First-principles data

Q: What does r2SCAN+SOC give for mobile electrons in Ba2MgS3 in Pnma, orthorhombic?
A: The 900 K Seebeck coefficient when doped to 1e+18 carriers per cubic centimeter is -548 uV/K, the 900 K Seebeck coefficient when doped to 1e+19 carriers per cubic centimeter is -352 uV/K and the 900 K Seebeck coefficient when doped to 1e+20 carriers per cubic centimeter is -167 uV/K.